First-principles data

[WC] PtAuAs2 (P-3m1): calculated band gap = 0.00 eV